Simulation summary

With optB88-vdW, we obtain for YVN2 (P63/mmc) a volume of 11.3 Å³/atom.

Calculations on Y2LaNC2 (P-3m1) (under biaxial strain of -1% in the (0001) plane) with r2SCAN-L yield a volume of 16.8 Å³/atom.